First-principles data

DFT (r2SCAN) gives RhFe$_{3}$ (Fm$\bar{3}$m) a formation energy of -0.14 eV per atom.
isotropic Eliashberg theory in PBEsol predicts that AcLa$_{4}$ (R$\bar{3}$m) has a superconducting temperature by isotropic Eliashberg theory of 12.5 K.
hybrid DFT (HSE06) predicts that ordered Cs$_{1.5}$Rb$_{0.5}$TeO$_{3}$ (P321) has a computed least direct gap of 4.81 eV.
r2SCAN, from the Fermi surface gives GaCa (Cmcm) a mean plasma frequency of 4.16 eV.